DFT results

At the PBEsol level, a sheet of SnGe2Sb6Te12 (remark: doubtful: it includes the strain energy of another functional's geometry) shows an alloy formation energy referenced to the corresponding GeSb$_2$Te$_4$ and SnSb$_2$Te$_4$ sheets of 3.046 meV per atom.